| Compound | Space group | Method | Formation energy [eV per atom] |
|---|---|---|---|
| CdZnRb2As2 | #115 | DFT-r2SCAN | -0.51 |